Computed values

With LDA, we obtain for Si5C3Ge2 (Imm2) (at 1.5 GPa) a mean atomic volume of 14.0 Å³ per atom.